DFT results

PBEsol predicts that the (110) face of MgSc2Co (P4/mmm) (8.8 Å film) has a surface formation energy of 1.22 J/m^2. PET-OMat-S (machine-learned potential) gives the (100) surface of Cu2InAlTe4 (I-4) (6.1 Å film) a surface formation energy of 0.44 J/m^2. PBEsol predicts that the (010) face of Zr2NiSi2 (C2/m) (7.7 Å film) has a surface formation energy of 2.53 J/m^2. r2SCAN gives the (100) face of Sc2Ru3In (Cmmm) (8.8 Å film) a surface formation energy of 1.99 J/m^2. r2SCAN+SOC gives the (110) face of RuPd5GeSi2 (Amm2) (5.2 Å film) (remark: doubtful: it includes the strain energy of another functional's geometry) a surface formation energy of 1.59 J/m^2. r2SCAN predicts that the (001) surface of Zr2Ni7 (C2/m) (11.9 Å film) has a surface formation energy of 2.37 J/m^2. PBEsol predicts that the (110) face of rocksalt SnSe (8.4 Å film) has a surface formation energy of 0.32 J/m^2. PET-OMat-S (machine-learned potential) gives the (100) face of PtPd2Ag6 (C2/m) (16.9 Å film) a surface formation energy of 1.10 J/m^2.